Simulation summary

We ran DFT-r2SCAN on monoclinic Pb2As2O5 (space group #14) (at 300 K) and found that its phonon frequency at which cumulative κ_lat reaches 50% of the total is 25 cm⁻¹ and its phonon frequency at which cumulative κ_lat reaches 90% of the total is 75 cm⁻¹.

We ran HSE06 with spin–orbit coupling on CB electrons in orthorhombic Ge2Ta2O7 (space group #36) and found that its S (600 K, doping 1e+18 cm⁻³) is -590 μV/K, its S (600 K, doping 1e+19 cm⁻³) is -393 μV/K, its S (600 K, doping 1e+20 cm⁻³) is -202 μV/K and its S (600 K, doping 1e+21 cm⁻³) is -69 μV/K.

We ran DFT-r2SCAN on orthorhombic Bi3ScO7 (space group #20) and found that its ΔHf is -1.68 eV atom⁻¹.

We ran DFT-r2SCAN on YHfSbO6 (space group P-31c) (at 300 K) and found that its lattice contribution to the thermal conductivity parallel to a is 9.4 W m-1 K-1, its lattice contribution to the b-axis thermal conductivity is 9.4 W m-1 K-1 and its lattice thermal conductivity κl in the c direction is 6.9 W m-1 K-1.

When monoclinic CsAsF4 (space group #4) is calculated with DFT-r2SCAN, the max. thickness-shear k² is 5.1 %, the maximum e31,f of a clamped film is 0.21 C m⁻² and the largest energy harvesting figure of merit e31,f²/ε is 0.89 GPa.

We ran DFT-r2SCAN on trigonal LiPdGaF6 (space group #163) and found that its Li RMS displacement per axis at 0 K is 0.086 Å, its Pd RMS displacement per axis at 0 K is 0.035 Å, its Ga RMS displacement per axis at 0 K is 0.038 Å and its F RMS displacement per axis at 0 K is 0.061 Å.

We ran r²SCAN+rVV10 on orthorhombic ZnBeTe2 (space group #31) and found that its Be–Te nearest-neighbor distance is 2.43 Å and its Zn–Te nearest-neighbor distance is 2.60 Å.

We ran DFT-r2SCAN on monoclinic Cs2NaAsO4 (space group #11) and found that its electronic part of the relative permittivity (εel) is 2.75, its ionic contribution to the dielectric constant is 5.19, its refractive index n is 1.66, its birefringence magnitude is 0.014, its sub-gap reflectivity R is 0.061 and its electronic dipole polarizability is 13.6 Å³ per formula unit.